First-principles data

| Crystal | Symmetry | Case | Theory | Result | experimental value |
|---|---|---|---|---|---|
| rocksalt AlAs | Fm-3m | - | PBE | density 4.532 g/cm3; average nearest-neighbor distance 2.653 Å; length of lattice vector a 5.306 Å; shortest interatomic distance involving Al 2.653 Å | AlAs (cubic, F-43m): density 3.76 g/cm³ (300 K) |
| GeTiO3 | P4mm | - | PBE | density 4.236 g/cm3; average nearest-neighbor distance 1.914 Å; length of lattice vector a 3.750 Å; length of lattice vector c 4.698 Å; mean bond length between the Ge site and its 4 nearest neighbours 2.206 Å | - |
| Al2Sn2InScO8 | Pm | at 3 GPa | PBE | density 5.517 g/cm3; average nearest-neighbor distance 2.000 Å; mean bond length between the Sn site and its 4 nearest neighbours 2.414 Å | - |
| In3AlSb4 | R3m | - | PBEsol | density 5.354 g/cm3; average nearest-neighbor distance 2.762 Å; length of lattice vector a 4.551 Å; length of lattice vector c 44.52 Å; mean bond length between the Sb site and its 4 nearest neighbours 2.786 Å | - |